Computed values

With PBEsol, we obtain for polar orthorhombic (Pca21) ZrO2 with Ce on 6.25% of the cation sites ((111) film at -3% biaxial strain, one quasi-random Zr30Ce2O64 cell, single domain, axis 1 the long one and 3 along the polarization as counted from fluorite) (remark: not checked against measurements) a stiffness coefficient C44 of 78 GPa, a stiffness coefficient C55 of 83 GPa and a stiffness coefficient C66 of 120 GPa.